DFT results

Task: estimate the GGA-PBEsol result for wurtzite GaN with Y on 41.7% of the cation sites (stress-free, one quasi-random Ga28Y20N48 cell) (remark: not checked against measurements).
Answer: a-axis lattice constant 3.457 Å and lattice parameter c 5.315 Å

Q: What does r²SCAN give for an In atom (bonded to 6 O; 3.23 Å from the defect) at interstitial H (charge +1; as a hydroxyl; nearest metals In at 2.6 Å, In at 2.7 Å, In at 2.9 Å, In at 3.0 Å and In at 3.2 Å) in a-InZnO (In:Zn = 5:1) (remark: not checked against measurements; a learned potential made the glass; without the cell's charged background, about 0.2 eV higher per unit of positive charge; with the core hole its sign may differ)?
A: The initial-state In 1s core-level shift (CLS) from the mean In binding energy in the defect-free film is -0.21 eV and the initial-state ΔBE(In 1s) vs. the same atom without the defect is 0.19 eV.

Task: estimate the transition-state theory on r2SCAN+rVV10 result for a single adatom of Mo on the Cu(100) substrate capped with one pseudomorphic Zn layer (remark: not checked against measurements; the adatom is metastable, as it's lower once it enters or rearranges the surface; the adatom is partly embedded, or the surface buckles under it; the added element's arrangement is assumed).
Answer: hopping rate per path in the easiest direction at 25 °C 1.5e+06 s⁻¹, hopping rate per path in the easiest direction at 100 °C 2.6e+07 s⁻¹, hopping rate per path in the easiest direction at 250 °C 6.8e+08 s⁻¹ and hopping rate per path in the easiest direction at 400 °C 4.1e+09 s⁻¹

Q: What does PBEsol ΔSCF on r2SCAN+rVV10 geometries give for an S atom (bonded to 3 W of the surface) of reacted thiophene (split into C4H4 (on W) and S (on W)) on clean W(110) (coverage 0.88 per nm²) (remark: its lab check passed, but had no case like this; other products may be lower)?
A: The Fermi-referenced S 2p3/2 XPS binding energy calibrated to a single measured peak is 161.79 eV.

Task: estimate the PBE0-D3(BJ)/SMD//B3LYP-D4 with no outer waters and a literature proton hydration energy result for the dissociation of aqueous [Ce(SO$_4$)$_2$(H$_2$O)$_5$] into [Ce(SO$_4$)$_2$(OH)(H$_2$O)$_3$]⁻, H⁺ and H$_2$O (ligand, in any protonation state: sulfate) (remark: the same calculation in ωB97M-V/SMD missed its lab check; the method's mean absolute error on like measurements is 4.1 log units).
Answer: pKa (25 °C) -1.0

Task: estimate the PBE0-D3(BJ)/SMD//B3LYP-D4 result for the aqueous cleavage of the Si-O bond of SiF3-OAs(OH)2 (a cluster model of arsenic-doped oxide) by water (3 further explicit waters, in pure water, associative path) (remark: this method missed its lab check; the change with temperature is unreliable).
Answer: common logarithm of the transition-state theory (TST) rate per bond per second in pure water at 80 °C 7.6 and common logarithm of the transition-state theory (TST) rate per bond per second in pure water at 160 °C 7.0

Task: estimate the transition-state theory on r2SCAN+rVV10 result for the reaction O-H* + Ti(NMe2)4 → O-Ti(NMe2)3* + HNMe2 (Ti(NMe2)4 = tetrakis(dimethylamido)titanium) at a full inhibitor layer of acetic acid (bound by AcOH + OH* → C2H3O2* + H2O; 3.4 per nm²), less one molecule per cell, on a-SiO$_2$ with an OH site density of 4.1 sites/nm² (1.45 nm² cell, gas at 10 Pa) (remark: not checked against measurements; one patch of a glass that a learned potential made; the separated products may be too high; the slab has a lower form; with estimated vibrations).
Answer: Arrhenius activation energy for desorption of the gaseous product at 250 °C 0.63 eV, log10(ν$_{des}$ / s⁻¹) of the gaseous product at 250 °C 18.7 and common logarithm of k$_{des}$ in s⁻¹ for the volatile product at 250 °C 12.7

Q: What does scalar-relativistic r2SCAN give for an isolated pair of neutral Be and Ir atoms (lowest electronic state found, the interaction energy over the bare nuclei's repulsion) (remark: not checked against measurements)?
A: The screening function at an interatomic distance of 0.45 Å is 0.0680, the screening function at an interatomic distance of 0.5 Å is 0.0550 and the screening function at an interatomic distance of 0.6 Å is 0.0370.